With r²SCAN, we obtain for Ti4Ni3Pd9 in P63/mmc a net spin moment of 0.00 Bohr magnetons per atom. Calculations on orthorhombic InBa3O in Imma with r²SCAN (remark: the magnetic order is undecided) yield a net spin moment of 0.15 Bohr magnetons per atom. With r²SCAN, we obtain for cubic ZnNiSi in F-43m a net spin moment of 0.00 Bohr magnetons per atom. With r²SCAN+rVV10, we obtain for trigonal Hf6C5As2 in P-3m1 a net spin moment of 0.00 Bohr magnetons per atom. With GGA-PBEsol, we obtain for monoclinic Au10Ag2Cu21Pd3 in C2/m a net spin moment of 0.00 Bohr magnetons per atom. With r²SCAN, we obtain for trigonal Zr9O2N4 in P-3c1 a net spin moment of 0.00 Bohr magnetons per atom. With r²SCAN+rVV10, we obtain for tetragonal copper thiophosphate in I-42m a net spin moment of 0.00 Bohr magnetons per atom. Calculations on tetragonal NiTh2Si4Te2 in I4/mmm with r²SCAN yield a net spin moment of 0.00 Bohr magnetons per atom. With GGA-PBEsol, we obtain for tetragonal ZrMgN2 in I4_1/amd a net spin moment of 0.00 Bohr magnetons per atom. Calculations on cubic Cu4ThLi in F-43m with r²SCAN yield a net spin moment of 0.00 Bohr magnetons per atom. With HSE, we obtain for cubic IrLa3O6 in Ia-3 a net spin moment of 0.00 Bohr magnetons per atom. With GGA-PBEsol, we obtain for cubic InRhMg in F-43m a net spin moment of 0.00 Bohr magnetons per atom. Calculations on rhombohedral Pd4Rh3Mn2Mg4Ba2 in R-3m with r²SCAN+rVV10 (remark: the magnetic order is undecided) yield a net spin moment of 0.63 Bohr magnetons per atom. With r²SCAN, we obtain for LiMo2N3 in P6322 a net spin moment of 0.00 Bohr magnetons per atom. With GGA-PBEsol, we obtain for rhombohedral Ru2NiCa2 in R-3m a net spin moment of 0.00 Bohr magnetons per atom. Calculations on KY2AuO4 in P-3m1 with HSEsol yield a net spin moment of 0.00 Bohr magnetons per atom.